cubic RuGe (Pm-3m) by MACE-MPA-0 (machine-learned potential) → bulk elastic modulus 253 GPa
Ba2TiNbSe6 (P-3m1) by DFT-r2SCAN (remark: doubtful: it includes the strain energy of another functional's geometry) → formation enthalpy -1.63 eV atom⁻¹